Computed values

* hydroxylated m-HfO2(-111) with terminal and bridging OH coverages of 2.3 and 2.3 nm⁻², surface Hf atom (bonded to 6 O, and to N of the adsorbate; 1.7 Å below the adsorbate-free surface's top heavy atom) beside intact adsorbed NH, adsorbed at a surface density of 0.76 × 10¹⁴ per cm²: r²SCAN+rVV10 Hf-O bond length (min) 2.00 Å, maximum bond distance r_max(Hf–O) 2.36 Å, surface–adsorbate Hf–N bond length 2.16 Å